r²SCAN+rVV10 shifted to the HSE06 gap gives RbOsHBr$_{6}$ in #1 a refractive index at 589 nm for light polarized at 25° to b of 1.96, a 589 nm refractive index for polarization 36° off the c-axis of 2.34 and a refractive index at 589 nm in a direction 48° from the a axis of 2.53.
r²SCAN+U shifted to the HSE06 gap gives Na$_{2}$SrU$_{2}$O$_{7}$ in #139 a n$_{o}$(589 nm) of 1.93 and a refractive index at 589 nm for light polarized along c of 1.99.
r²SCAN+rVV10 shifted to the HSE06 gap predicts that C32H30S2 in P-1 has a refractive index at 589 nm for light polarized at 30° to b of 1.72, a 589 nm refractive index for polarization 45° off the c-axis of 1.96 and a refractive index at 589 nm in a direction 28° from the a axis of 2.37.
r²SCAN shifted to the HSE06 gap gives CaScPu$_{2}$O$_{8}$ in #59 an index of refraction for a-polarized light (589 nm) of 2.31, a b-axis refractive index at 589 nm of 2.08 and a refractive index at 589 nm for light polarized along c of 2.66.
r²SCAN shifted to the HSE06 gap with spin–orbit coupling gives Cs$_{2}$Sr$_{2}$BiP in #99 a n$_{o}$(589 nm) of 3.06 and a refractive index at 589 nm for light polarized along c of 3.38.
r²SCAN+rVV10 shifted to the HSE06 gap gives K$_{2}$PrSmS$_{4}$ in #10 a refractive index along c* at a wavelength of 589 nm of 2.18, a b-axis refractive index at 589 nm of 2.33 and an index of refraction for a-polarized light (589 nm) of 2.34.
r²SCAN shifted to the HSE06 gap with spin–orbit coupling predicts that K$_{4}$PbF$_{6}$ in #167 has a n$_{o}$(589 nm) of 1.54 and a refractive index at 589 nm for light polarized along c of 1.55.
r²SCAN+U shifted to the HSE06 gap gives CoInTeO$_{6}$ in #149 a n$_{o}$(589 nm) of 2.20 and a refractive index at 589 nm for light polarized along c of 2.05.
r²SCAN+U shifted to the HSE06 gap predicts that NaNiIrO4 in Imma has an index of refraction for a-polarized light (589 nm) of 1.98, a b-axis refractive index at 589 nm of 2.79 and a refractive index at 589 nm for light polarized along c of 2.20.
r²SCAN shifted to the HSE06 gap gives MgPdO3 in R3c a n$_{o}$(589 nm) of 3.38 and a refractive index at 589 nm for light polarized along c of 3.52.
r²SCAN+rVV10 shifted to the HSE06 gap predicts that C$_{3}$H$_{12}$Ga$_{2}$N$_{2}$Se$_{7}$ in #4 has a 589 nm refractive index for polarization 16° off the c-axis of 2.15, a refractive index at 589 nm in a direction 18° from the a axis of 2.34 and a b-axis refractive index at 589 nm of 2.52.
r²SCAN+rVV10 shifted to the HSE06 gap predicts that Na$_{3}$La$_{5}$Cl$_{18}$ in #174 has a n$_{o}$(589 nm) of 1.86 and a refractive index at 589 nm for light polarized along c of 1.89.
r²SCAN shifted to the HSE06 gap gives Ag$_{2}$GeSeS$_{2}$ in #36 an index of refraction for a-polarized light (589 nm) of 2.99, a b-axis refractive index at 589 nm of 3.03 and a refractive index at 589 nm for light polarized along c of 3.16.
r²SCAN shifted to the HSE06 gap gives LiBaAgGeS$_{4}$ in #82 a n$_{o}$(589 nm) of 2.38 and a refractive index at 589 nm for light polarized along c of 2.29.
r²SCAN+rVV10 shifted to the HSE06 gap predicts that C$_{15}$H$_{9}$BrMnN$_{3}$O$_{3}$ in #2 has a refractive index nearly perpendicular to (100) at a wavelength of 589 nm of 1.76, a 589 nm refractive index for polarization 34° off the c-axis of 2.04 and a refractive index at 589 nm for light polarized at 31° to b of 2.29.
r²SCAN shifted to the HSE06 gap predicts that KTlMg$_{2}$F$_{6}$ in #123 has a n$_{o}$(589 nm) of 1.63 and a refractive index at 589 nm for light polarized along c of 1.62.
r²SCAN+rVV10 shifted to the HSE06 gap gives KScGeTe3 in P21/m a b-axis refractive index at 589 nm of 3.64, a 589 nm refractive index for polarization 32° off the c-axis of 3.20 and a refractive index at 589 nm in a direction 52° from the a axis of 3.75.
r²SCAN+U+rVV10 shifted to the HSE06 gap gives TlFeI$_{3}$ in #62 an index of refraction for a-polarized light (589 nm) of 2.48, a b-axis refractive index at 589 nm of 2.45 and a refractive index at 589 nm for light polarized along c of 2.52.
r²SCAN+U shifted to the HSE06 gap predicts that FeAm$_{3}$O$_{6}$ in #36 has an index of refraction for a-polarized light (589 nm) of 3.04, a b-axis refractive index at 589 nm of 2.89 and a refractive index at 589 nm for light polarized along c of 3.09.
r²SCAN+rVV10 shifted to the HSE06 gap predicts that BaSrAg$_{2}$P$_{2}$ in #164 has a n$_{o}$(589 nm) of 4.26 and a refractive index at 589 nm for light polarized along c of 3.88.
r²SCAN shifted to the HSE06 gap gives Ce$_{3}$NbO$_{4}$S$_{3}$ in #55 an index of refraction for a-polarized light (589 nm) of 2.32, a b-axis refractive index at 589 nm of 2.33 and a refractive index at 589 nm for light polarized along c of 2.42.
r²SCAN+rVV10 shifted to the HSE06 gap gives KLaSiSe$_{4}$ in #4 a n(589 nm) nearly ⊥ ab of 2.39, a b-axis refractive index at 589 nm of 2.47 and a refractive index at 589 nm in a direction 6° from the a axis of 2.51.
r²SCAN shifted to the HSE06 gap with spin–orbit coupling gives Ca3UO6 in R-3 a n$_{o}$(589 nm) of 1.91 and a refractive index at 589 nm for light polarized along c of 1.89.
r²SCAN shifted to the HSE06 gap with spin–orbit coupling gives RaH$_{2}$ in #194 a n$_{o}$(589 nm) of 2.16 and a refractive index at 589 nm for light polarized along c of 2.12.
r²SCAN+rVV10 shifted to the HSE06 gap gives C$_{6}$H$_{8}$Cl$_{4}$N$_{4}$Pt in #15 a b-axis refractive index at 589 nm of 1.87, a 589 nm refractive index for polarization 37° off the c-axis of 1.88 and a refractive index at 589 nm in a direction 33° from the a axis of 2.01.
r²SCAN+rVV10 shifted to the HSE06 gap gives C$_{14}$H$_{10}$CdN$_{12}$S$_{2}$ in #15 a b-axis refractive index at 589 nm of 1.63, an index of refraction for a-polarized light (589 nm) of 1.91 and a refractive index along c* at a wavelength of 589 nm of 2.04.
r²SCAN+U shifted to the HSE06 gap predicts that Ba2SmMoO6 in P-1 has a refractive index at 589 nm in a direction 31° from the a axis of 2.26, a refractive index at 589 nm in a direction 60° from the a axis of 2.27 and a refractive index at 589 nm for light polarized at 13° to b of 2.31.
r²SCAN shifted to the HSE06 gap with spin–orbit coupling predicts that RbSrBiBr$_{6}$ in #163 has a n$_{o}$(589 nm) of 2.01 and a refractive index at 589 nm for light polarized along c of 1.99.
r²SCAN+U shifted to the HSE06 gap predicts that CaFe$_{4}$(PO$_{4}$)$_{4}$ in #1 has a refractive index at 589 nm in a direction 40° from the a axis of 1.65, a refractive index at 589 nm for light polarized at 39° to b of 1.68 and a 589 nm refractive index for polarization 44° off the c-axis of 1.69.
r²SCAN+rVV10 shifted to the HSE06 gap predicts that Li$_{2}$BaIrCl$_{8}$ in #2 has an index of refraction for a-polarized light (589 nm) of 0.91, a refractive index at 589 nm for light polarized at 27° to b of 1.82 and a 589 nm refractive index for polarization 45° off the c-axis of 1.97.
r²SCAN shifted to the HSE06 gap gives ScRhF6 in R-3 a n$_{o}$(589 nm) of 1.63 and a refractive index at 589 nm for light polarized along c of 1.66.
r²SCAN+rVV10 shifted to the HSE06 gap predicts that RbKVSe$_{2}$S in #12 has a b-axis refractive index at 589 nm of 2.10, a refractive index at 589 nm in a direction 6° from the a axis of 2.44 and a n(589 nm) nearly ⊥ ab of 2.71.